Computed values

## VPtS₂Se₂ (P3̄m1), under biaxial strain of -0.8% in the (0001) plane
PBE+D3(BJ) results
D(E) averaged from about 0.4 eV below to about 0.4 eV above EF: 0.462 states/eV per atom
spin polarisation in the vicinity of the Fermi level: 60.33 %
largest local magnetic moment (spin contribution): 1.248 μ_B
strain energy Es: 0.755 meV per atom
mean in-plane stress σ∥ (positive = tensile): -0.937 GPa